Computed values

K2 Na1 O3 Tl1 in P21/c; r²SCAN; mean atomic volume: 18.7 Å³ per atom
Ge2 Ru1 Sc2 in P4/mbm; r²SCAN; nearest-neighbour Ge–Ge distance: 2.51 angstrom; shortest Ru–Ge bond length: 2.56 angstrom; shortest Sc–Ge bond length: 2.68 angstrom
Ga4 In9 Mg11 in Cmmm; r²SCAN; occupation n_4p per Ga atom: 2.7; normalized first moment of the occupied Ga 4p projected density of states about EF: -3.04 eV
Ca2 Mg1 P3 Pt7 in I-4m2; r²SCAN; bandwidth of hyperbolic dispersion: 0.00 eV; average imaginary part of the interband relative permittivity (800–2500 nm): 37